Computed values

Sc2SnO in R-3m
functional: PBEsol
bulk modulus: 112 GPa

hexagonal Ti5In in P-62m, #189
functional: PBEsol
bulk modulus: 119 GPa

TiWAu in P-3m1
functional: PBEsol
bulk modulus: 204 GPa

rhombohedral GaSi2Ge in R3m, #160
functional: PBEsol
bulk modulus: 78 GPa

tetragonal Mg4NbS5 in I4/m, #87
functional: PBEsol
bulk modulus: 89 GPa

BaAuGe2 in R-3m
functional: PET-OMat-S (machine-learned potential)
bulk modulus: 48 GPa

tetragonal Zr2AgCu in P4/mmm, #123
functional: SOGGA
bulk modulus: 121 GPa

Sr2ZnCuAs2 in P-6m2
functional: PET-MAD-S 1.6 (machine-learned potential)
bulk modulus: 52 GPa

cubic titanium trialuminide
functional: PBEsol
bulk modulus: 112 GPa
experiment: TiAl3 (tI8, I4/mmm): bulk modulus = 105.6 GPa (polycrystal, average of single-crystal constants)

CsNa2LaI6 in R3
functional: PBEsol
bulk modulus: 11 GPa

rhombohedral Ga8PAs3Sb4 in R3m, #160
functional: PBEsol
bulk modulus: 60 GPa

monoclinic Ga2TaNbO8 in P2, #3
functional: SevenNet-0+D3(BJ) (machine-learned potential)
bulk modulus: 190 GPa

tetragonal Ba4LiZn in P4/mmm, #123
functional: PET-OMat-S (machine-learned potential)
bulk modulus: 10 GPa

La2AsSe in P4/mmm
functional: LDA
bulk modulus: 81 GPa

FeGaSn in F-43m
functional: HSE06
remark: not the ground state; doubtful
bulk modulus: 110 GPa

trigonal PbSi6C in P3m1, #156
functional: PET-OMat-S (machine-learned potential)
bulk modulus: 51 GPa

rhombohedral PdPtBr6 in R-3, #148
functional: PBEsol
bulk modulus: 39 GPa

SnB2ZrS3O3 in P1
functional: PBE0-1/3
bulk modulus: 41 GPa

tetragonal BaSr2MgO in P4/mmm, #123
functional: SevenNet-0 (machine-learned potential)
bulk modulus: 32 GPa

hexagonal Zr3N2S in P6_3/mmc, #194
functional: PBEsol
bulk modulus: 219 GPa

pyrite-type magnesium ditelluride
functional: PBEsol
bulk modulus: 43 GPa

ZnCuP2O7 in P1
functional: PBEsol
bulk modulus: 94 GPa

rhombohedral In3Ga3AlAs7 in R3m, #160
functional: PBEsol
bulk modulus: 62 GPa

monoclinic Al3InP4 in Cm, #8
functional: PBEsol
bulk modulus: 81 GPa